According to BEEF-vdW + harmonic transition-state theory on rescaled rev-vdW-DF2 geometries and vibrations, near-surface B out-diffusion in tetragonal WSi2(112) (Si-terminated) (B coverage 1.2 nm⁻², lowest-energy subsurface site (depth ≤ 2.15 Å) → lowest-energy adsorption site) (remark: not checked against measurements) has a log₁₀(k/s⁻¹) at 200 °C of 4.9, a log₁₀(k/s⁻¹) at 300 °C of 6.4 and a log₁₀(k/s⁻¹) at 400 °C of 7.5. According to ωB97M-V/SMD//B3LYP-D4, H3PO4-mediated Si–O bond scission in the SiO2 model cluster Si(OH)2F-OSi(OH)3 in water (6 additional explicit H₂O, etchant at 1 mol L⁻¹, associative reaction path) (remark: this method missed its lab check) has a gas-phase electronic term ΔE‡_gas of the Gibbs energy of activation at 25 °C of -48.8 kJ/mol, an implicit solvation contribution to the free energy barrier at 25 °C of 16.9 kJ/mol, a vibrational zero-point term in the activation Gibbs energy at T = 25 °C of 17.5 kJ/mol, a thermal enthalpy term in the activation free energy at 25 °C of -10.1 kJ/mol and an entropic barrier −TΔS‡ at 25 °C of 82.0 kJ/mol. At the rev-vdW-DF2 level, adsorbed HCl on CoAl(110) (mixed Al/Co termination, H precoverage 6.6 nm⁻²) (supercell area of 0.91 nm²) shows a Bader net charge Q_ads of -0.11 e, an adsorption-induced work function change of 0.52 eV and a maximum harmonic vibrational wavenumber of the adsorbate of 2345 cm^-1. According to HSE, polar orthorhombic (Pca21) ZrO2 with Y on 6.25% of the cation sites and W on 3.12% of the cation sites (stress-free, one quasi-random Zr29Y2WO64 cell, single domain, axis 1 the long one and 3 along the polarization as counted from fluorite) (remark: not checked against measurements) has a second-order elastic constant C11 of 311 GPa, a second-order elastic constant C22 of 382 GPa, a second-order elastic constant C33 of 380 GPa, a second-order elastic constant C23 of 122 GPa, a second-order elastic constant C13 of 87 GPa and a second-order elastic constant C12 of 115 GPa. At the rev-vdW-DF2//r²SCAN+rVV10 level, the reaction C5H5* + H* → CpH (ligand's removal by adsorbed hydrogen; following CpH → C5H5* + H*) on bare Pt(111) (1.07 nm² cell) (remark: not checked against measurements; its electronic state is in doubt) shows a reaction energy including product desorption of 2.28 eV, an energy change of reaction up to the adsorbed products of 0.08 eV and a ΔE_des of the gaseous product of 2.21 eV. At the r²SCAN ΔSCF on HSE06 geometries level, a Ga atom (bonded to 3 N at 1.92 to 1.94 Å and 1 O at 2.01 Å; bonded to the added O; 0.8 Å into the GaN from the interface at the Ga face (0001) of GaN) at a Ga dangling bond (backed by three N) with added OH (charge 0; 0.4 Å into the amorphous SiO2 from the interface at the Ga face (0001) of GaN) in a stack of polar-oriented GaN with SiO2 overlayers (remark: atoms' shifts narrowly missed their lab check; one small model of the interface) shows a ΔEB(Ga 2p) with respect to the mean EB inside the GaN without the defect of 0.46 eV. According to harmonic transition-state theory on optB88-vdW//rev-vdW-DF2, Si2Cl6* scission to SiCl2SiCl3* + Cl* over Ni-terminated δ-phase Ni2Si (100) (lattice axes b < a < c) carrying 3.8 preadsorbed CO per nm² (supercell area of 1.05 nm²) (remark: the same calculation in rev-vdW-DF2 missed its lab check on clean surfaces' barriers; the layer rearranges into a higher form than its reference, and a lower one may exist; DFT didn't follow the whole path; may be too fast, as any rise to the separated fragments isn't counted) has a log10 of the forward rate constant in s⁻¹ at 200 °C of 6.9, a log10 of the forward rate constant in s⁻¹ at 300 °C of 7.7 and a log10 of the forward rate constant in s⁻¹ at 400 °C of 8.3. At the rev-vdW-DF2 level, a 6-atom Sb cluster on bare Si(100), with buckled dimers (p(2×2)) (lowest form found, unreacted with the surface) (remark: the same calculation in r2SCAN+rVV10 missed its lab check) shows an Eb = (E_slab + n E_atom − E_cluster/slab)/n of 3.59 eV, a fragmentation energy into adsorbed clusters of 4 and 2 atoms of -0.17 eV and a fragmentation energy into adsorbed clusters of 3 and 3 atoms of 1.44 eV. According to transition-state theory on PBEsol with r²SCAN+rVV10's prefactor, a single Sb adatom at an A step (with a square microfacet) of Al(111) (remark: the same calculation in r2SCAN+rVV10 missed its lab check on barriers; the prefactor is assumed, and may be tenfold off) has a step-down rate per path via exchange with a step-edge atom at 25 °C of 380000 s⁻¹, a step-down rate per path via exchange with a step-edge atom at 100 °C of 8.6e+06 s⁻¹, a step-down rate per path via exchange with a step-edge atom at 250 °C of 3e+08 s⁻¹ and a step-down rate per path via exchange with a step-edge atom at 400 °C of 2.2e+09 s⁻¹. According to HSE, S on O's site next to Sn on Si's site in alpha-quartz SiO2 (P3221) (charge +3, spin 1/2, about C1 symmetry, nucleus: S with 2 O at 1.55 Å, part of the defect and with the most spin) (remark: the isotropic part lacks core polarization) has a smallest-magnitude principal component of A(³³S) of -33.2 MHz, a ³³S principal hyperfine coupling constant of intermediate magnitude of -42.3 MHz and a sulfur-33 hyperfine interaction principal value of greatest magnitude of 211 MHz. According to LDA on r²SCAN+rVV10 geometries, a vacuum-separated HfO2 (111) slab containing 5 cation planes and constructed from the cubic structure (space group Fm-3m) (4 H2O adsorbed on each surface per 44 Å² cell) (remark: not checked against measurements; the film left that phase as it relaxed, and what it became depends on the search) has a relative energy (references: bulk monoclinic P21/c and free H2O, 0 K) of -69.9 meV per cation. According to HSE, gallium and phosphorus co-doped Hf0.5Zr0.5O2, monoclinic P21/c polymorph, 3.12% and 3.12% of cation sites respectively (zero external stress, random alloy modelled by one Hf15Zr15GaPO64 SQS) (remark: not checked against measurements) has a theoretical electronic band gap (counting any defect levels) of 5.5 eV.